First-principles data

Q: What does scalar-relativistic r2SCAN give for the isolated neutral Ag–Pt diatomic system (lowest electronic state found, classical scattering by the repulsive part of the potential, by centre-of-mass energy) (remark: not checked against measurements)?
A: The MTCS at 100 eV is 5.41 Å², the MTCS at 300 eV is 3.56 Å², the MTCS at 1000 eV is 2.08 Å² and the MTCS at 3000 eV is 1.18 Å².

Q: What does rev-vdW-DF2 give for a layer of NH2 adsorbed on the silicon-terminated (210) face of HfSi (indexed with b < c < a) (1.07 nm² cell) (remark: not checked against measurements; the surface itself rearranges; at best metastable in rev-vdW-DF2)?
A: The average formation energy per adsorbate with respect to NH3 and H2 gases, 13.1 adsorbates/nm² is -0.28 eV.

Q: What does PBEsol (partly with r2SCAN force constants) + T-matrix and Boltzmann transport give for C on O's site in bixbyite In2O3 (Ia-3) (charge -1, 1 unpaired electron, no free-carrier scattering) (remark: the same calculation in r2SCAN missed its lab check on dopants that give free carriers; the defect's scattering is probably a little low; leaves out scattering by the defect's spin or reorientation; the change in the bonds probably reaches beyond the atoms calculated)?
A: The concentration of defects at which the phonon thermal conductivity at 300 K falls by 10% is 8.8e+19 per cm³.

Q: What does r2SCAN meta-GGA give for an H atom (neighbours In at 1.87 Å (which has 4 O), Zn at 2.18 Å (3 O), In at 2.30 Å (5 O); nearest O at 2.73 and 2.73 Å) at an O vacancy holding one H (charge +1; as H on metal; the missing O was bonded to 3 In and 1 Zn; nearest metals In at 2.0 Å, In at 2.2 Å, Zn at 2.3 Å, In at 2.4 Å and Zn at 3.2 Å) in amorphous indium gallium zinc oxide with an atomic ratio of In:Ga:Zn = 4:1:1 (remark: such values missed their lab check, which had only other elements; a learned potential made the glass)?
A: The NQCC C_Q for ²H is 0.036 MHz and the EFG tensor asymmetry is 0.36.

Q: What does r2SCAN meta-GGA give for silica (No. 152) (α-quartz structure, in uniaxial strain normal to (10-10), lateral lattice held) (remark: not checked against measurements)?
A: The theoretical strength as a fraction of the constrained modulus is 0.682.

Q: What does r2SCAN+rVV10 give for an M-phase (P21/c) HfO2 (100) film with 6 layers of metal ions and vacuum on both sides (with 1 H2O taken up on each face per 27 Å² cell) (remark: not checked against measurements)?
A: The cation layer 1–2 spacing change vs. bulk (layer 1 at surface, avg. of both sides) is 0.1 %, the cation layer 2–3 spacing change vs. bulk (layer 1 at surface, avg. of both sides) is 0.0 % and the cation layer 3–4 spacing change vs. bulk (layer 1 at surface, avg. of both sides) is -0.2 %.

Q: What does ωB97X-D3(BJ) give for the transition state of the gas-phase ligand exchange PtCl2(CO)2 + SiH3N(CH3)2 → Pt(N(CH3)2)Cl(CO)2 + SiH3Cl (singlet path)?
A: The r_Pt–Cl (breaking bond) is 2.83 Å, the Mayer bond order of the breaking Pt–Cl bond is 0.21, the r_Si–N (breaking bond) is 1.96 Å, the Mayer bond order of the breaking Si–N bond is 0.68, the forming Pt–N bond length is 2.09 Å and the Pt–N Mayer bond order (forming bond) is 0.50.

Task: estimate the transition-state theory on HSE06-D3(BJ)//r2SCAN+rVV10 result for the etch step *TiF2 + HF(g) → *TiF2-F + H (on 1 O) (HF splitting its H-F bond) on (110)-oriented rutile TiO2 whose fluorinated surface holds 5.2 terminal and 5.2 bridging F ligands per square nanometre (at a site where one Ti atom starts bonded to O at 1.86, O at 1.90, O at 1.90, O at 2.02, F at 1.97, F at 1.97 Å, 1.15 nm² cell) (remark: not checked against measurements; sensitive to the slab's thickness; the surface is metastable, as it has a lower form).
Answer: lg(r/s⁻¹) per free surface site at 25 °C, starting from the gas at a pressure of 1 Torr -14.4, lg(r/s⁻¹) per free surface site at 250 °C, starting from the gas at a pressure of 1 Torr -7.4, lg(r/s⁻¹) per free surface site at 600 °C, starting from the gas at a pressure of 1 Torr -3.6, log10 of the unimolecular rate constant in s⁻¹ at 25 °C, adsorbed state to transition state -8.3 and log10 of the unimolecular rate constant in s⁻¹ at 250 °C, adsorbed state to transition state 0.0

Task: estimate the DFT (PBEsol) result for wurtzite AlN alloyed with Ca and Ti at 12.5% and 12.5% of the cation sites, respectively (stress-free, one quasi-random Al36Ca6Ti6N48 cell).
Answer: stiffened longitudinal acoustic velocity along c 9.07 km/s

Q: What does r2SCAN meta-GGA give for Sn-doped m-Hf0.5Zr0.5O2 (P21/c), 12.5 cat% Sn (stress-free, one quasi-random Hf14Zr14Sn4O64 cell) (remark: not checked against measurements)?
A: The average ion-clamped dielectric constant ε∞ is 4.66.

Task: estimate the r2SCAN-D4//ωB97X-D3(BJ) result for the removal of one iodine atom from an isolated CHClI molecule to leave CHCl (remark: not checked against measurements; a ground state's spin is unsure).
Answer: BDE at 0 K 2.51 eV

Q: What does optB88-vdW//r2SCAN+rVV10 give for the reaction Ru(chd)(CO)3 → Ru(chd)(CO)2* + CO* (Ru(chd)(CO)3 = tricarbonyl(1,3-cyclohexadiene)ruthenium) at a full inhibitor layer of butylphosphonic acid (bound by BuPO3H2 → PC4H10O3* + ½ H2; 5.7 per nm²) on bare Ru(0001) (1.57 nm² cell) (remark: not checked against measurements; a surface atom is drawn up, over an unknown barrier; other bonds change too; the reference layer relaxed to a lower form; the top may be a constrained point on the way into the layer)?
A: The ΔE‡ relative to the separated reactants is 5.42 eV and the transition-state destabilization by the inhibitor (positive if raised), inhibited minus uninhibited surface at their respective best sites is 8.65 eV.